Computed values

Formula, Symmetry, Case, experiment, Functional, Formation energy [eV/atom]
Ge2SiS6, Ccce, -, -, r2SCAN+rVV10, -0.48
ScYSr3As4, #62, -, -, r2SCAN meta-GGA, -1.43
BeSrGe, #194, -, -, r2SCAN meta-GGA, -0.45
ZrSr2Se4, #55, -, -, r2SCAN+rVV10, -2.00
Mn2IrAl, P1, -, -, r2SCAN meta-GGA, -0.52
V5Mg6CaO12, #8, -, -, r2SCAN+U, -2.66
Tc2SrBaO6, #139, -, -, HSE06 hybrid DFT, -2.26
AgPd2Ni, #123, -, -, r2SCAN meta-GGA, -0.02
Mn5Ir3, P-4m2, -, -, r2SCAN meta-GGA, -0.40
FeCoBa4N4, #11, -, -, r2SCAN meta-GGA, -0.65
Nb3N4, #63, non-spin-polarized, -, r2SCAN meta-GGA, -1.20
Cu4IrMn3, #166, -, -, r2SCAN meta-GGA, -0.08
Ti2Hf5B2, #139, -, -, r2SCAN meta-GGA, -0.16
GaBiO3, #7, -, -, r2SCAN meta-GGA, -1.66
Co2Sb2O5, #31, -, -, r2SCAN+U+rVV10, -1.26
Mn3VTiZr, #99, -, -, r2SCAN meta-GGA, -0.12
TbTiVN4, P-1, -, -, r2SCAN meta-GGA, -1.55
AgK2Sb, #63, -, -, r2SCAN meta-GGA, -0.51
AlInSrO4, #63, -, -, r2SCAN meta-GGA, -2.69
GeSb2O7, #115, -, -, r2SCAN+rVV10, -1.33
Cu3Te4Cl4, Fddd, -, -, optB86b-vdW, -0.43
NbYF6, #143, -, -, r2SCAN meta-GGA, -3.70
Mn5Mg6Li27N22, #1, -, -, r2SCANh, -0.61
Ag3LaSb2, #164, -, -, r2SCAN+rVV10, -0.50
La3As4, P2/c, -, -, r2SCAN+rVV10, -1.55
Ag2Zn2O5, P1, -, -, r2SCAN meta-GGA, -0.76
Mn2Cu2C, P-3m1, -, -, r2SCAN meta-GGA, 0.07
TiFe2O5, #63, -, "formation enthalpy -2.2717 eV/atom (pseudobrookite, 298 K)", r2SCAN+U, -2.27
TiNa8O6, #82, -, -, r2SCAN meta-GGA, -1.84
Cu15K13Te14, #1, -, -, HSE06+D3, -0.65
Lu2IrO5, C2/m, -, -, r2SCAN meta-GGA, -2.71
Fe3ErN4, #36, -, -, r2SCAN meta-GGA, -0.54